Calculated properties

Compound	System	Functional	Remark	Result
phosphosilicate glass (PSG) with P:Si = 1:8 (Si<sub>32</sub>P<sub>4</sub>O<sub>74</sub> model)	one Xe atom, at the bottleneck of one simulation cell, within a ring of 9 Si, 1 P and 10 O, centered 2.3 Å from the nearest atom of the unperturbed glass, shortest contact Xe···O 2.79 Å	r2SCAN+rVV10	not checked against measurements; the glass is a bond-switching model	barrier to permeation (highest point of the easiest path through the glass, relative to the free gas) 2.33 eV; barrier to diffusion (highest point of the easiest path through the glass, relative to the lowest site) 2.63 eV; zero-point correction to the barrier to permeation 0.02 eV
amorphous phase of SiO<sub>2</sub>	one CO2 molecule, at one cell's limiting aperture, a ring window of 9 Si and 9 O atoms, centered 2.2 Å from the closest atom of the undeformed glass, nearest contact C–O 2.49 Å	r2SCAN+rVV10	not checked against measurements; a learned potential made the glass	barrier to permeation (highest point of the easiest path through the glass, relative to the free gas) 0.47 eV; barrier to diffusion (highest point of the easiest path through the glass, relative to the lowest site) 0.94 eV; zero-point correction to the barrier to permeation 0.04 eV
hydrogenated amorphous silicon carbide (SiC:H) with 42% H (modelled as Si40C44H60)	one N2 molecule, at one cell's bottleneck, centred 1.39 Å from the nearest atom of the undisturbed glass, closest contact N to H 2.11 Å	rev-vdW-DF2 on r2SCAN+rVV10 geometries	not checked against measurements; the glass is a bond-switching model	barrier to permeation (highest point of the easiest path through the glass, relative to the free gas) 1.19 eV; barrier to diffusion (highest point of the easiest path through the glass, relative to the lowest site) 1.34 eV
organosilicate glass (SiCOH) with CH3/Si = 2/3 (Si<sub>27</sub>C<sub>18</sub>O<sub>45</sub>H<sub>54</sub> model)	one HCl molecule, diffusion bottleneck in a single cell, its center 1.64 Å from the closest atom of the guest-free glass, closest contact d(H–O) = 1.78 Å	r2SCAN on r2SCAN+rVV10 geometries	not checked against measurements; the glass is a bond-switching model; what the saddle joins is unconfirmed; one of the path's saddles is unconfirmed, so the barrier may be too low; a lower path may be missing; the top is approximate, as no saddle converged	barrier to permeation (highest point of the easiest path through the glass, relative to the free gas) 0.32 eV; barrier to diffusion (highest point of the easiest path through the glass, relative to the lowest site) 0.62 eV
amorphous phase of Si<sub>4</sub>O<sub>5</sub>N<sub>2</sub>	one NH3 molecule, at the bottleneck of one simulation cell, within a ring of 6 Si, 1 N and 5 O, centered 1.67 Å from the nearest atom of the unperturbed glass, shortest contact H···O 1.78 Å	r2SCAN on r2SCAN+rVV10 geometries	not checked against measurements; a learned potential made the glass	barrier to permeation (highest point of the easiest path through the glass, relative to the free gas) 1.19 eV; barrier to diffusion (highest point of the easiest path through the glass, relative to the lowest site) 1.92 eV
amorphous phase of HfO<sub>2</sub>	one Kr atom, diffusion bottleneck in a single cell, its center 1.18 Å from the closest atom of the guest-free glass, closest contact d(Kr–O) = 2.43 Å	r2SCAN on r2SCAN+rVV10 geometries	not checked against measurements; a learned potential made the glass; bonds of the glass change; the gas only turns or shifts at the saddle; the barrier is only a lower bound for its path; a lower path may be missing	barrier to permeation (highest point of the easiest path through the glass, relative to the free gas) 7.75 eV; barrier to diffusion (highest point of the easiest path through the glass, relative to the lowest site) 5.04 eV
amorphous SiOCN with 11% H (modelled as Si40O40N18C10H14)	one He atom	r2SCAN on r2SCAN+rVV10 geometries	not checked against measurements; the glass is a bond-switching model	barrier to permeation (highest point of the easiest path through the glass, relative to the free gas, median over 5 cells) 0.26 eV; barrier to diffusion (highest point of the easiest path through the glass, relative to the lowest site, median over 5 cells) 0.26 eV
amorphous silicon oxycarbide with 9% C and no H (modelled as Si42C10O64)	one N2 molecule, at one cell's bottleneck, in a ring of 7 Si and 7 O atoms, centred 2.31 Å from the nearest atom of the undisturbed glass, closest contact N to O 2.52 Å	r2SCAN on r2SCAN+rVV10 geometries	not checked against measurements; the glass is a bond-switching model; for the intact gas, which may also react with the glass	barrier to permeation (highest point of the easiest path through the glass, relative to the free gas) 1.08 eV; barrier to diffusion (highest point of the easiest path through the glass, relative to the lowest site) 1.17 eV